First-principles data

At the HSE06 hybrid DFT level, tetragonal calcium cobalt silicide CaCo2Si2 (I4/mmm, #139) (+2.4% biaxial strain in (001), no Poisson relaxation) shows a softest optical mode frequency at q = 0 (negative if unstable) of 198.6 cm^-1.